Simulation summary

AlMn<sub>3</sub>NbHf (11-22) (space group P6<sub>3</sub>mc, hexagonal) by DFT (r2SCAN) → surface energy 2.22 J/m2
LiNbO3-type lead nickelate (11-20) by DFT (r2SCAN) → surface energy 1.02 J/m2
Li2CdGe3 (space group P3m1), (0001) surface by DFT (r2SCAN) → surface energy 0.55 J/m2
VCr<sub>2</sub>Mn<sub>2</sub>CuS<sub>8</sub> (0 1 3) (space group Imm2, orthorhombic) by DFT (r2SCAN) → surface energy 0.57 J/m2
La2Pd12Si7 (space group P-3), (0001) surface by DFT (r2SCAN) → surface energy 1.44 J/m2
AlCo<sub>3</sub>Mn<sub>2</sub> (1 3 1) (space group Cmmm, orthorhombic) by DFT (r2SCAN) → surface energy 2.20 J/m2
Zr3O3N2 (space group Cmcm), (100) surface by DFT (r2SCAN) → surface energy 1.21 J/m2
K<sub>3</sub>BI<sub>6</sub> (1 1 1) (space group C2/m, monoclinic) by DFT (r2SCAN) → surface energy 0.08 J/m2
BiSbS<sub>3</sub> (11-20) (space group R3m, rhombohedral) by r2SCAN+rVV10 → surface energy 0.48 J/m2
beta-Cu<sub>2</sub>BaS<sub>2</sub> (1 1 4) by DFT (r2SCAN) (remark: may be polar) → surface energy 0.75 J/m2
Lu2Ni9Al (space group Cmmm), (100) surface by DFT (r2SCAN) → surface energy 2.14 J/m2
HfMnO<sub>3</sub> (0001) (space group P6<sub>3</sub>cm, hexagonal) by r2SCAN+U (remark: may be polar) → surface energy 1.12 J/m2
Ni<sub>24</sub>Fe<sub>3</sub>Ge<sub>5</sub> (1 1 0) (space group Pm-3m, cubic) by DFT (r2SCAN) → surface energy 2.24 J/m2
Ru<sub>3</sub>Fe<sub>2</sub>Mo (02-21) (space group R-3m, rhombohedral) by DFT (r2SCAN) → surface energy 2.65 J/m2
AgCs<sub>4</sub>I<sub>3</sub> (1 1 0) (space group Im-3m, cubic) by DFT (r2SCAN) → surface energy 0.14 J/m2
AgMoSbS (0001) (space group P6<sub>3</sub>mc, hexagonal) by r2SCAN+rVV10 (remark: may be polar) → surface energy 0.87 J/m2